First-principles data

CsKU₂O₇ [#123] / r2SCAN / principal EFG component Vzz at the Cs site: 3.12 ×10²¹ V/m² / EFG asymmetry parameter η at the Cs site: 0.00 / magnitude of the Cs quadrupole coupling constant: 0.258 MHz / highest Cs NQR frequency: 0.055 MHz / principal EFG component Vzz at the K site: -0.55 ×10²¹ V/m² / EFG asymmetry parameter η at the K site: 0.00
Ba₂CaS₃ [#71] / r²SCAN+rVV10 / bulk modulus B0: 50 GPa